First-principles data

HSE06-D3(BJ)//r²SCAN+rVV10 gives the ligand transfer Cl* + Zn(C2H5)2 → C2H5* + ZnCl(C2H5), which hands C2H5 to a top Cu atom (originally bonded to 4 Cl) on CuCl2(001) (1.67 nm² cell) (remark: not checked against measurements; a lower magnetic state may exist; the product has a lower form) an energy of reaction between the separated reactants and the separated products of 1.10 eV. B2GP-PLYP-D3(BJ)//ωB97X-D3(BJ) gives electron-impact ion-pair formation from gas-phase Pt(CO)2(PH3) producing Pt(CO)(PH3)⁻ and CO⁺ (remark: not checked against measurements) a thermochemical onset at 0 K of 14.97 eV. r²SCAN with HSE06 band edges predicts that silicon substituting for oxygen in tetragonal zirconium oxide (remark: the host's gap may be too narrow; the carriers probably lie mostly on the host's atoms) has a (−4/−3) defect level above the top of the valence band of 5.21 eV and a (−4/−3) defect level below the bottom of the conduction band of 0.50 eV. r²SCAN+rVV10 gives the reaction Mo(PhEt)2 → C16H19Mo* + H* (by C-H scission; Mo(PhEt)2 = bis(ethylbenzene)molybdenum) on Mo (110), bare (A = 1.12 nm² per cell) (remark: this method missed its lab check on barriers; a lower path may exist; a structure isn't fully relaxed; crowded by its periodic images) a TS energy relative to separated reactants of -3.53 eV. HSE06 on r²SCAN+rVV10 geometries gives monoclinic (P21/c) HfO2 with In on 6.25% of the cation sites and compensating vacancies on 1.56% of the O sites (clamped to the polar phase's (001) plane at 0% biaxial strain, in its own lowest orientation, one quasi-random Hf30In2O63 cell) (remark: not checked against measurements) a calculated E_gap (counting any defect levels) of 4.96 eV. HSE06 ΔSCF on r²SCAN geometries predicts that the nearest metal to an H on metal at interstitial H (charge -1) in amorphous mixed oxide of indium, gallium and zinc in the atomic proportions 2:3:1 (remark: not checked against measurements; a learned potential made the glass; without the cell's charged background, about 0.2 eV higher per unit of positive charge; most sites include a lasting rearrangement of the glass; most sites probably have a lower form) has a site-averaged Ga 2p CLS (4 Ga sites, site BE minus mean Ga BE in the defect-free film) of -0.30 eV, a Ga 2p binding energy minus its mean value in the defect-free film (minimum over 4 Ga sites) of -0.47 eV and a highest Ga 2p core-level shift among 4 Ga sites, relative to the mean Ga 2p binding energy of the defect-free film of -0.12 eV. ωB97M-V//ωB97X-D3(BJ) predicts that the gas-phase dissociation SbOCl⁻ → SbO + Cl⁻ (remark: not checked against measurements) has an E_diss at 0 K of 1.78 eV. HISS gives an As dangling bond (back-bonds to one As, one Ga and one In) near Al2O3 on In0.5Ga0.5As(001) with an As-terminated surface (1.4 Å into the In0.5Ga0.5As from interface 2, the lower As-terminated (001) face of In0.5Ga0.5As against Al2O3, total charge 0, reaction: among the atoms of As• + HF, a step that breaks As-H and forms As-H) (remark: one path at one site in one model; a more direct path may be much lower; the dangling bond's spin starts on another atom; more than one step, with one saddle converged; the products have a lower arrangement; not checked against measurements) an ETS − EFS of 2.46 eV. r²SCAN+rVV10 gives near-interface Ge dangling bond (back bonds: 2 Ge, 1 O) in Al2O3 on Ge(001) (0.9 Å into the Ge from interface 1, the upper (001) face of Ge against Al2O3, total charge 0, reaction: Ge• + H2 → Ge-H + H) (remark: one path at one site in one model; the released atom ends up bonded, not free; not checked against measurements) an activation energy of the forward reaction of 0.65 eV. r²SCAN+rVV10 gives wurtzite-type GaN with boron substituted on 16.7% of the cation sites ((0001) film, equibiaxial strain -3%, one SQS realization, cell contents Ga40B8N48) (remark: this method missed its lab check) a high-frequency relative permittivity ε∞ perpendicular to c of 5.16 and an ion-clamped dielectric constant parallel to c of 5.70. LAK ΔSCF on r²SCAN geometries predicts that an In atom (neighbours O at 2.03, 2.16, 2.22 and 2.32 Å; H at 1.89 and 2.45 Å; nearest metal In at 3.13 Å; 1.89 Å from the defect) at an O vacancy holding two H (charge 0; as two H on metals; the missing O was bonded to 2 In and 1 Zn; nearest metals In at 2.0 Å, In at 2.4 Å, Zn at 3.2 Å, Ga at 3.3 Å and Ga at 3.6 Å) in glassy InGaZnO4 (remark: not checked against measurements; a learned potential made the glass) has an In 3d chemical shift in binding energy, referenced to the average of all In sites in the defect-free film of 0.06 eV. transition-state theory on HSE06-D3(BJ)//r²SCAN+rVV10 with a CCSD(T) cluster correction gives the etch step (*N)2(*NH)Si(OH) + HF(g) + HF(g) → (*N)2SiF(OH)···*NH2 + HF(g) (HF adding across the Si-N back bond (to *NH), with a second HF as the proton's relay) on (0001) surface of β-Si3N4 terminated by OH (6.0 nm⁻²) and NH (6.0 nm⁻²) (simulation cell of 1.50 nm²) (remark: r2SCAN+rVV10 missed its lab check on barriers; a higher saddle may lie on the way; the products lie above the transition state; the surface is metastable, as it has a lower form) a decadic logarithm of the barrier-crossing rate constant in s⁻¹ from the adsorbed state at 25 °C of -6.2, a decadic logarithm of the barrier-crossing rate constant in s⁻¹ from the adsorbed state at 250 °C of 1.6 and a decadic logarithm of the barrier-crossing rate constant in s⁻¹ from the adsorbed state at 600 °C of 5.6. r²SCAN with half a core hole predicts that an O atom (neighbours In at 2.16 Å (which has 5 O), In at 2.16 Å (6 O), In at 2.19 Å (5 O), In at 2.29 Å (5 O)) in amorphous mixed oxide of indium, gallium and zinc in the atomic proportions 10:1:1 (quenched structure 3, no defects, broadening of 1 eV, energy axis shifted so the ZnO peak matches experiment) (remark: such values missed their lab check; a learned potential made the glass) has an onset energy of the oxygen K-edge NEXAFS spectrum at the 0.25 Mb level of 531.51 eV, an intensity-weighted mean energy of the O K-edge absorption (528–548 eV) of 538.19 eV, an O K-edge XAS peak position (1st of 4 peaks) of 533.5 eV, an O K-edge absorption peak energy (2nd of 4 peaks) of 536.0 eV, an O K-edge XANES peak position (peak 3 of 4) of 538.5 eV and an O K-edge XANES peak energy (peak 4 of 4) of 544.5 eV. optB88-vdW//rev-vdW-DF2 gives the reaction Ti(N(CH3)2)2* → Ti(N(CH3)2)* + N(CH3)2* on Si/Ti-terminated Ti5Si3(0001) (remark: this method puts whole depositions too far uphill; the program warned about an electronic state) a ΔEr (each adsorbed species calculated separately) of 0.05 eV. transition-state theory on rev-vdW-DF2//r²SCAN+rVV10 predicts that the reaction SiH3CH3(g) → SiH3* + CH3* (dissociative adsorption; SiH3 goes to the Ge atom and CH3 to the Si atom) at the two atoms of one dimer (bare Si and bare Ge) on otherwise hydrogen-covered silicon (001)-(2×1) surface (A = 2.36 nm² per surface cell) (remark: r2SCAN+rVV10 missed its lab check on barriers) has a log10 of the number of barrier crossings per second per free site from the gas at 1 Torr, 400 °C of -5.5, a log10 of the number of barrier crossings per second per free site from the gas at 1 Torr, 600 °C of -3.8, a log10 of the number of barrier crossings per second per free site from the gas at 1 Torr, 800 °C of -2.8, a log10 of the number of barrier crossings per second per free site from the gas at 1 Torr, 1000 °C of -2.0, a log k (base 10, s⁻¹) referenced to the adsorbed state, T = 400 °C of 1.8 and a log k (base 10, s⁻¹) referenced to the adsorbed state, T = 600 °C of 4.1. HSE06 ΔSCF on r²SCAN+rVV10 geometries gives a surface Si atom (bonded to 4 O; 2.9 Å below the surface's top heavy atom; one of 4 alike) of α-cristobalite SiO2(101) with 4.9 F per nm² (remark: its lab check passed, but had no case like this) a Si 2p3/2 CEBE (vs. vacuum, calibrated to one measured line) of 109.83 eV.